{"compound": "ordered Ga0.2Al0.8Sb", "space_group": "No. 8", "method": "PBE", "mean atomic volume [Å³/atom]": 30.2}
{"compound": "CdZnSn2O6", "space_group": "No. 146", "system": "+1% (0001) biaxial strain, out-of-plane dimension fixed", "method": "PBE0@PBE", "computed smallest direct gap [eV]": 3.322}
{"compound": "Ba4CaZr5O15", "space_group": "No. 65", "system": "+1% [001] uniaxial strain", "method": "rigid-ion Morse (force field)", "mean atomic volume [Å³/atom]": 14.7}
{"compound": "TaWO4", "space_group": "No. 119", "method": "MS2", "formation enthalpy [eV per atom]": -2.25}
{"compound": "Sc3BSn", "space_group": "No. 221", "method": "PBE", "wavenumber of the lowest-lying optical phonon at the Brillouin zone centre (negative if imaginary) [cm^-1]": 123.6}
{"compound": "Cr3MnSe4", "space_group": "No. 10", "system": "+3.6% [100] uniaxial strain", "method": "PBEsol", "mean atomic volume [Å³/atom]": 16.6}
{"compound": "Sr2TiRuO6", "space_group": "No. 123", "method": "MACE-MPA-0 (machine-learned potential)", "mean atomic volume [Å³/atom]": 12.5}
{"compound": "ordered Mg0.2Zn0.8O", "space_group": "No. 12", "method": "rigid-ion Morse (force field)", "wavenumber of the lowest-lying optical phonon at the Brillouin zone centre (negative if imaginary) [cm^-1]": 147.2}